DFT results

When Hg$_3$Ca$_3$Sb$_4$ (I$\bar{4}$3d) (temperature: 300, bands: hse06, doping: 19) is calculated with Boltzmann transport at a constant relaxation time (r2SCAN's bands fitted to HSE06's, with spin-orbit coupling), the Seebeck coefficient with 10¹⁹ electrons per cm³ at 300 K from the bands alone is -215 μV/K, the conductivity mass with 10¹⁹ electrons per cm³ at 300 K is 0.16 mₑ, the complexity factor with 10¹⁹ electrons per cm³ at 300 K is 5.5, the peak power factor with electrons at 300 K for 10 fs is 9.4 μW/(cm K²), the peak power factor with electrons at 300 K for 10 fs along the best axis is 9.4 μW/(cm K²) and the ratio of the best axis's peak power factor with electrons at 300 K to the worst axis's at that doping is 1.0. We ran Boltzmann transport at a constant relaxation time (r2SCAN's bands fitted to HSE06's, with spin-orbit coupling) on Lu3Au3Sb4 (I-43d) (temperature: 300, bands: hse06, doping: 19) and found that its Seebeck coefficient with 10¹⁹ electrons per cm³ at 300 K from the bands alone is -286 μV/K, its conductivity mass with 10¹⁹ electrons per cm³ at 300 K is 0.26 mₑ, its complexity factor with 10¹⁹ electrons per cm³ at 300 K is 6.5, its peak power factor with electrons at 300 K for 10 fs is 14.8 μW/(cm K²), its peak power factor with electrons at 300 K for 10 fs along the best axis is 14.8 μW/(cm K²) and its ratio of the best axis's peak power factor with electrons at 300 K to the worst axis's at that doping is 1.0.